BEEF-vdW on rescaled rev-vdW-DF2 geometries run on one Cl atom filling a single Ru vacancy 2.1 Å beneath the Al/Ru-terminated (110) facet of RuAl (remark: the same calculation in rev-vdW-DF2 missed its lab check on pure metals) finished: Cl-for-Ru substitutional energy with μ(Cl) = E(HCl, gas) − ½E(H2, gas) and μ(Ru) = E(solid Ru) per atom = 3.39 eV, segregation energy ΔE_seg referenced to a like site 4.2 Å beneath the surface (negative values favour this site) = -0.21 eV
r2SCAN run on amorphous InGaZnO4 quenched at 270 K/ps, Ga atom (bonded to 5 O; 3.80 Å from the defect) at an O vacancy holding one H (charge +1; as H on metal; the missing O was bonded to 1 In and 2 Zn; nearest metals Zn at 1.8 Å, In at 2.2 Å, Zn at 2.3 Å, In at 2.8 Å and Ga at 3.1 Å) (remark: such values missed their lab check; a learned potential made the glass; includes a lasting rearrangement of the glass) finished: ⁷¹Ga C_Q = 13.7 MHz, electric-field-gradient (EFG) asymmetry η = 0.74
r2SCAN run on ferroelectric orthorhombic ZrO2, Cr incorporated on the Zr sublattice finished: nearest-neighbour Cr–O distance, charge state +2 = 1.64 Å, Cr off-site displacement, q = +2 = 0.25 Å, nearest-neighbour Cr–O distance, charge state +1 = 1.64 Å, Cr off-site displacement, q = +1 = 0.31 Å, nearest-neighbour Cr–O distance, charge state -2 = 2.02 Å, Cr off-site displacement, q = -2 = 0.21 Å
PBEsol (partly with r2SCAN force constants) + T-matrix and Boltzmann transport run on 3C-GaP, Mg at an interstitial site, charge state +2, free-carrier scattering neglected, defect concentration 1 × 10²⁰ cm⁻³ (remark: the same calculation in r2SCAN missed its lab check on dopants that give free carriers; the defect's scattering is probably a little low) finished: reduction in lattice thermal conductivity at 300 K = 45 %, Δ(1/κ) at 300 K = 8.3 m K/kW